Simulation summary

Compound; Space group; Method; Density [g/cm3]; Mean nearest-neighbour (NN) spacing [Å]; a-axis lattice constant [Å]; Cell parameter along the c axis [Å]; Average distance from the Li site to its 3 nearest neighbors [Å]
LiInGe₂O₆; R3; r2SCAN meta-GGA; 6.177; 1.905; 5.083; 13.08; 2.067